We ran HSE03 on AuLaOS (space group Cmme, orthorhombic) and found that its calculated widest gap in the density of states around EF is 1.452 eV and its calculated HOMO-LUMO energy gap ΔEHL is 1.452 eV.

We ran r²SCAN on Zr substituting for Ti in Ti6Rh7Al16 (space group Fm-3m) (1 in 6) and found that its substitutional energy is -0.48 eV.

We ran r2SCAN+D3(BJ) on MoWNbSe₆ (space group Cm, monoclinic) and found that its E_form is -0.78 eV atom⁻¹.

We ran PBEsol on Al₈Nb₄ZrHf (space group P4/mmm, tetragonal) and found that its volume is 17.2 Å^3/atom.

We ran PET-OMAD-S (machine-learned potential) on TlSe-type KInS2 (space group I4/mcm) (remark: without LO-TO splitting) and found that its top zone-centre optical mode is 333 1/cm.

When v_Au[0] in AuFe₄Ta (space group F4̄3m, cubic) (24-atom cell, from the pure elements) is calculated with optPBE-vdW (remark: doubtful: it includes the strain energy of another functional's geometry), the formation energy E_f is 2.74 eV.

We ran HSE06 on Ga_V[0] in Ga₂Mo₃VC₂ (space group P3m1, trigonal) (32-atom cell) and found that its DOS within ~0.4 eV of EF is 0.417 states/eV per atom.

We ran r²SCAN on Asᵢ[0] in AlIn₂As₃ (space group P2₁, monoclinic) (48-atom cell, from the pure elements) (remark: doubtful) and found that its formation energy E_f is 3.31 eV.

We ran r2SCAN+SOC on Al₃Ga₂Zr (001) (space group C2/c, monoclinic) (15.6 Å film) and found that its electron work function is 4.09 eV.

We ran HSE06 on the (110) surface of CuInSn2 (space group P4/mmm) (11.3 Å film) and found that its electron work function is 4.11 eV.

When Rh_Pb in rock-salt PbSe (space group Fm3̄m, cubic) (1 in 16) is calculated with PBEsol, the total magnetic moment per cell is 0.997 μ_B and the largest on-site spin moment is 0.352 μ_B.

When v_Zr[0] (next to 12 Co and 4 Zr) in Co₈NbZr₃ (space group Cm, monoclinic) (36-atom cell, from the pure elements) is calculated with HSE06 (remark: doubtful: it includes the strain energy of another functional's geometry), the formation energy E_f is 1.06 eV.